Computed values

C₂H₄N₄ (P2₁/c), under an applied pressure of 1 GPa / LDA / hole mass (harmonic mean over directions) 5.468 m_e
GaAl4As5 (I-4m2), +2% uniaxial strain along [110] / r2SCAN / hole mass (harmonic mean over directions) 0.244 m_e / energy relative to the unstrained cell 2.369 meV/atom / uniaxial stress, positive in tension 1.714 GPa